Crystal & Case & Theory & Remark & Result \\
\hline
atomic Co adsorbed on Al/Co-terminated CoAl(110) precovered with 6.6 Cl per nm² & 0.91 nm² cell & RPBE//rev-vdW-DF2 & the same calculation in rev-vdW-DF2 missed its lab check on clean surfaces; may include the slab's own magnetism & formation energy (against Co(s)) 0.74 eV \\
O-site F dopant in a-InGaZnO$_4$ (270 K/ps quench) & mean over 3 sites with 2 In + 1 Ga around the defect's anion, Fermi level at the conduction band minimum, against ½F2 and ½O2 & HSE06 & a learned potential made the glass; not checked against measurements; some of its traps are shallow in r2SCAN, and may ionise in a larger cell & formation energy (charge -1) 0.54 eV \\
SiI2OCH(CH3)2 adsorbed on Si/Ti-terminated Ti5Si3(0001) & - & rev-vdW-DF2 & this method missed its lab check; the program warned about an electronic state; some starts fell apart, so it may be short-lived & formation energy (against CH4(g), H2O(g), SiH4(g), HI(g) and H2(g)) -3.57 eV \\
near-interfacial As vacancy in the HfO$_2$/InAs(001) heterostructure (In-terminated substrate) & 8.1 Å into the InAs from interface 1, the upper cation-terminated (001) face of InAs against HfO2, at a site bonded to 4 In, Fermi level at the VBM of InAs, against grey As & HSE06 & one site in one model; includes a wider rearrangement of the stack; not converged with the cell's size; not checked against measurements & formation energy (charge -3) 5.67 eV \\
adsorbed Al(CH$_3$)$_2$ on the Al-terminated γ-phase TiAl(110) slab with a preadsorbed Cl coverage of 8.8 nm⁻² & 1.37 nm² cell & RPBE//rev-vdW-DF2 & the same calculation in rev-vdW-DF2 missed its lab check on clean surfaces; the surface itself rearranges; the layer rearranges into a lower form than its reference; the search may have missed a lower arrangement of the layer; may include a further rebuilding of the surface; the layer is metastable & formation energy (against Al(s), CH4(g) and H2(g)) 1.31 eV \\
substitutional N on the O site in amorphous Ga-Zn-O (Ga:Zn = 2:1) & at an O site originally bonded to Ga at 1.80 Å, Ga at 1.84 Å, Zn at 2.13 Å, Fermi level at the conduction band minimum, against ½N2 and ½O2 & r2SCAN & a learned potential made the glass; not checked against measurements, and a related check on crystals missed; one site in one model & formation energy (charge +1) 5.49 eV; formation energy (charge -1) 3.35 eV \\
SiH$_3$SiH$_2$* on Si-terminated tetragonal MoSi$_2$(112) with Cl* preadsorbed at 8.1 nm⁻² & 1.24 nm² cell & rev-vdW-DF2 & this method missed its lab check on clean surfaces; the surface itself rearranges; the layer rearranges into a higher form than its reference, and a lower one may exist; the layer has a lower arrangement that the search missed; may include a further rebuilding of the surface & formation energy (against SiH4(g) and H2(g)) 0.28 eV; change in adsorption energy from the clean surface (positive if weaker) 1.19 eV \\
SiClF adsorbed at the Si-terminated ZrSi$_2$(021) surface, indexed with c < a < b & - & RPBE//rev-vdW-DF2 & the same calculation in rev-vdW-DF2 missed its lab check & formation energy (against HF(g), SiH4(g), HCl(g) and H2(g)) -2.21 eV \\
interstitial hydrogen near the interface between Al$_2$O$_3$ and Ge(001) & 0.3 Å into the Ge from interface 2, the lower (001) face of Ge against Al2O3, bonded to 1 O at charge +1, bonded to 1 O at charge -1, Fermi level at the VBM of Ge, against H2 molecules & HSE06 & one site in one model; the H stays a proton, with its electrons on the stack's own atoms; its depth differs with its charge; not checked against measurements & formation energy (charge -1) 0.25 eV \\
HCOO(ads) on Rh(111) at a preadsorbed hfac coverage of 1.3 nm⁻² & 1.57 nm² cell, hfac: hexafluoroacetylacetonate & RPBE//rev-vdW-DF2 & the same calculation in rev-vdW-DF2 missed its lab check on clean surfaces & formation energy (against H2O(g), CH4(g) and H2(g)) 2.06 eV \\
molecular O$_2$ interstitial defect in amorphous GaZnO (Ga/Zn = 5/1) & at a site beside a void where it rests at charge 0 as a triplet O2 molecule, with O bonded to no metal, and O bonded to no metal, Fermi level at the conduction band minimum, against O2 gas & HSE06 & a learned potential made the glass; not checked against measurements, and a related check on crystals missed; without dispersion; one site in one model & formation energy (charge 0) 1.34 eV; formation energy (charge -1) 0.52 eV; formation energy (charge -2) -0.59 eV \\
substitutional F on the O site in amorphous In-Ga-O (In:Ga = 1:2) & mean over sites, Fermi level at the conduction band minimum, against ½F2 and ½O2 & HISS & a learned potential made the glass; not checked against measurements; some sites trap no further electrons & formation energy (charge +1) -0.10 eV \\
SiH$_2$CH$_3$ on Si-terminated Mo$_3$Si(110) with 8.9 Cl atoms per nm² preadsorbed & 1.35 nm² cell & rev-vdW-DF2 & this method missed its lab check on clean surfaces; the layer rearranges into a higher form than its reference, and a lower one may exist & formation energy (against CH4(g), SiH4(g) and H2(g)) 0.74 eV; change in adsorption energy from the clean surface (positive if weaker) 1.81 eV \\
F on O's site in amorphous Ga-Zn oxide (Ga:Zn = 1:1) & at an O site originally bonded to Ga at 1.85 Å, Ga at 1.89 Å, Zn at 2.12 Å, Zn at 2.25 Å, Fermi level at the conduction band minimum, against ½F2 and ½O2 & HSE06 (relaxed in HSE06) & a learned potential made the glass; not checked against measurements; one site in one model & formation energy (charge +1) -0.04 eV; formation energy (charge -1) 0.35 eV \\
N_O near the a-HfO$_2$/a-InGaZn$_4$O$_7$ interface & 1.7 Å into the amorphous HfO2 from interface 2, at a site bonded to 3 Hf, Fermi level at the VBM of amorphous InGaZn4O7, against N2 molecules and O2 molecules & HSE06 & one site in one model; includes a wider rearrangement of the stack; not converged with the cell's size; its depth differs with its charge; not checked against measurements & formation energy (charge +2) 1.01 eV \\
H interstitial near SiO$_2$ on both polar faces of Al$_{0.25}$Ga$_{0.75}$N & 1.0 Å into the amorphous SiO2 from interface 1, the metal face, (0001), of Al0.25Ga0.75N against SiO2, bonded to 1 O at charge +1, bonded to 1 Ga at charge -1, Fermi level at the VBM of Al0.25Ga0.75N, against H2 molecules & r2SCAN & one site in one model; the H stays a proton, with its electrons on the stack's own atoms; not checked against measurements & formation energy (charge 0) 0.66 eV \\
Ga-on-As substitution close to the HfO$_2$/GaAs(110) heterointerface & 1.1 Å into the GaAs from interface 1, the upper (110) face of GaAs against HfO2, at a site bonded to 3 Ga + 1 Hf, Fermi level at the VBM of GaAs, against α-Ga and grey As & HSE06 & one site in one model; not converged with the cell's size; a hybrid's energy for a metal is a doubtful reference; not checked against measurements & formation energy (charge -1) 2.64 eV; formation energy (charge -2) 3.68 eV \\
cyclo[CH(SiI)CHCHCHCH] adsorbate on Si-terminated C49-TiSi$_2$(021), Miller indices for a < c < b & - & rev-vdW-DF2 & this method missed its lab check; some starts fell apart, so it may be short-lived & formation energy (against HI(g), SiH4(g), CH4(g) and H2(g)) 3.71 eV \\
Si vacancy near the Si$_3$N$_4$/Si(001) interface & 9.3 Å into the Si from interface 1, at a site bonded to 4 Si, Fermi level at the VBM of Si, against Si & HISS & one site in one model; the defect moves or rebonds away from this site; the carrier is trapped on other atoms nearby; not checked against measurements & formation energy (charge -2) 6.85 eV \\
near-interface oxygen interstitial in SiO$_2$/Si(001) model 3 & 6.7 Å into the Si from interface 2, bonded to 2 Si at charge 0, Fermi level at the VBM of Si, against O2 molecules & r2SCAN & one site in one model; not converged with the cell's size; not checked against measurements & formation energy (charge 0) -2.96 eV \\
OOH adsorbed on Ru(0001) with an O precoverage of 11.8 nm⁻² & 1.02 nm² cell & rev-vdW-DF2 & this method missed its lab check on clean surfaces; an adsorbed state may be short-lived & formation energy (against H2O(g) and H2(g)) 3.39 eV \\
vacant O site near the interface of the ZrO$_2$/SiO$_2$ stack on the (001) face of Si & 2.7 Å into the amorphous SiO2 from interface 3, the second interface of SiO2 with ZrO2, at a site bonded to 1 Si + 1 Zr, Fermi level at the VBM of Si, against O2 molecules & HSE06 & one site in one model; not checked against measurements & formation energy (charge +1) 5.78 eV; formation energy (charge 0) 6.20 eV \\
Si vacancy near the SiO$_2$/4H-SiC interface on the polar faces (model 3) & 3.2 Å into the 4H-SiC from interface 1, the Si face, (0001), of 4H-SiC against SiO2, at a site bonded to 4 C, Fermi level at the VBM of 4H-SiC, against Si & r2SCAN & one site in one model; the defect moves or rebonds away from this site; a broken-symmetry spin state; not checked against measurements & formation energy (charge 0) 7.28 eV \\
MoHCp2Cl adsorbed on Mo(110) & - & rev-vdW-DF2 & this method missed its lab check; an adsorbate's ring lies on the surface, and has nearly left its metal; some starts fell apart, so it may be short-lived & formation energy (against Mo(s), CH4(g), HCl(g) and H2(g)) 5.70 eV \\